{"formula": "hydroxylated m-ZrO₂(1̄11) (4.5 bridging OH nm⁻²)", "case": "reaction O-H* + MoO2Cl2 → O-MoO2Cl* + HCl (first ligand exchange), periodic surface cell, 1.33 nm²", "xc": "r2SCAN+rVV10", "H-Cl distance at the transition state (a bond that the reaction forms) [Å]": 1.77, "Mo-O distance at the transition state (a bond that the reaction forms) [Å]": 1.93, "O-H distance at the transition state (a bond that the reaction breaks) [Å]": 1.07, "Mo-Cl distance at the transition state (a bond that the reaction breaks) [Å]": 3.38, "lower bound on the transition state's imaginary frequency [cm-1]": 58}
{"formula": "amorphous In-Ga-Zn oxide (In:Ga:Zn = 1:3:2)", "case": "Zn atom (bonded to 4 O at 1.97 to 2.11 Å), defect-free, quenched sample 4", "xc": "r2SCAN with semicore states", "remark": "such values missed their lab check; a learned potential made the glass; the sign means little, as η is near 1", "quadrupole coupling C_Q of ⁶⁷Zn [MHz]": 15.9}